DFT results

gaseous CuH(acac)⁻, singlet, anion of: (acetylacetonato)hydridocopper by ωB97X-D3(BJ) → Cu partial atomic charge (Hirshfeld) 0.02 e, Hirshfeld charge of the monatomic H ligand on the Cu center -0.33 e, Hirshfeld charge on the 2,4-pentanedionato ligand -0.69 e
gaseous Cu(acac)(SMe2), name: (acetylacetonato)(dimethyl sulfide)copper by ωB97X-D3(BJ) → Cu partial atomic charge (Hirshfeld) 0.30 e, Hirshfeld charge on the 2,4-pentanedionato ligand -0.48 e, Hirshfeld charge on the dimethyl sulfide ligand 0.18 e
gaseous CuCl(NH3), name: amminechlorocopper by ωB97X-D3(BJ) → Cu partial atomic charge (Hirshfeld) 0.25 e, Cl partial atomic charge (Hirshfeld) -0.48 e, Hirshfeld charge on the NH3 ligand 0.23 e
gaseous Cu(O2CH), name: (formato)copper by ωB97X-D3(BJ) → Cu partial atomic charge (Hirshfeld) 0.49 e, Hirshfeld charge on the formato ligand -0.50 e
gaseous Cu(dmap), name: (1-dimethylamino-2-propoxo)copper by ωB97X-D3(BJ) → Cu partial atomic charge (Hirshfeld) 0.34 e, Hirshfeld charge on the 1-dimethylamino-2-propoxo ligand -0.34 e
gaseous CuCp(NH3), name: ammine(cyclopentadienyl)copper by ωB97X-D3(BJ) → Cu partial atomic charge (Hirshfeld) 0.30 e, cyclopentadienyl Hirshfeld charge q(Cp) -0.49 e, Hirshfeld charge on the NH3 ligand 0.19 e
gaseous CuCl(N2)⁺, doublet, cation of: chloro(dinitrogen)copper by ωB97X-D3(BJ) → Cu partial atomic charge (Hirshfeld) 0.66 e, Cl partial atomic charge (Hirshfeld) 0.14 e, Hirshfeld charge on the dinitrogen ligand 0.20 e, spin population (Hirshfeld) of the copper atom 0.27, spin population (Hirshfeld) of the chlorine atom 0.72, Hirshfeld spin population on the dinitrogen ligand 0.01
gaseous Cu(NH3), name: amminecopper by ωB97X-D3(BJ) → Cu partial atomic charge (Hirshfeld) -0.15 e, Hirshfeld charge on the NH3 ligand 0.15 e, spin population (Hirshfeld) of the copper atom 0.90, Hirshfeld spin population on the NH3 ligand 0.10
gaseous CuCl(PMe3)⁻, doublet, anion of: chloro(trimethylphosphine)copper by ωB97X-D3(BJ) (remark: the ion is at best metastable) → Cu partial atomic charge (Hirshfeld) -0.35 e, Cl partial atomic charge (Hirshfeld) -0.56 e, Hirshfeld charge on the trimethylphosphine ligand -0.09 e, spin population (Hirshfeld) of the copper atom 0.80, spin population (Hirshfeld) of the chlorine atom 0.03, trimethylphosphine ligand spin population (Hirshfeld analysis) 0.17
gaseous CuI⁺, doublet, cation of: copper monoiodide by ωB97X-D3(BJ) → Cu partial atomic charge (Hirshfeld) 0.64 e, I partial atomic charge (Hirshfeld) 0.36 e, spin population (Hirshfeld) of the copper atom 0.08, spin population (Hirshfeld) of the iodine atom 0.92
gaseous Cu(OEt), name: ethoxocopper by ωB97X-D3(BJ) → Cu partial atomic charge (Hirshfeld) 0.44 e, partial charge of the coordinated ethoxy group in the Hirshfeld scheme -0.44 e
gaseous CuCl(NCMe)⁻, doublet, anion of: (acetonitrile)chlorocopper by ωB97X-D3(BJ) → Cu partial atomic charge (Hirshfeld) 0.20 e, Cl partial atomic charge (Hirshfeld) -0.55 e, Hirshfeld charge on the acetonitrile ligand -0.65 e, spin population (Hirshfeld) of the copper atom 0.06, spin population (Hirshfeld) of the chlorine atom 0.00, Hirshfeld spin population on the acetonitrile ligand 0.93
gaseous CuCp(PH3), name: (cyclopentadienyl)(phosphine)copper by ωB97X-D3(BJ) → Cu partial atomic charge (Hirshfeld) 0.31 e, cyclopentadienyl Hirshfeld charge q(Cp) -0.41 e, net charge on coordinated phosphine from Hirshfeld population analysis 0.10 e
gaseous CuCl(thf), name: chloro(tetrahydrofuran)copper by ωB97X-D3(BJ) → Cu partial atomic charge (Hirshfeld) 0.25 e, Cl partial atomic charge (Hirshfeld) -0.47 e, Hirshfeld charge on the tetrahydrofuran ligand 0.22 e
gaseous Cu(nacnac)(CO)⁺, doublet, cation of: carbonyl(N,N'-dimethyl-2,4-pentanediiminato)copper by ωB97X-D3(BJ) → Cu partial atomic charge (Hirshfeld) 0.42 e, Hirshfeld charge on the N,N'-dimethyl-2,4-pentanediiminato ligand 0.51 e, charge on the carbonyl ligand from Hirshfeld population analysis 0.07 e, spin population (Hirshfeld) of the copper atom 0.03, Hirshfeld spin population on the N,N'-dimethyl-2,4-pentanediiminato ligand 0.96, Hirshfeld fragment spin population ρ_spin of the carbonyl ligand 0.00
gaseous CuCp(NMe3)⁻, doublet, in loosely held pieces, anion of: (cyclopentadienyl)(trimethylamine)copper by ωB97X-D3(BJ) (remark: the ion is at best metastable) → Cu partial atomic charge (Hirshfeld) -0.21 e, spin population (Hirshfeld) of the copper atom 0.89